Calculated properties

ordered Zn$_{0.75}$Cd$_{0.25}$Se$_{0.5}$S$_{0.25}$Te$_{0.25}$ (space group Pmm2)
functional: PBE
remark: doubtful
hole effective mass (harmonic mean over directions): 0.210 m0

ordered Hf$_{0.25}$Zr$_{0.5}$Ti$_{0.25}$O$_2$ (space group I$\bar{4}$)
functional: r2SCAN
hole effective mass (harmonic mean over directions): 1.666 m0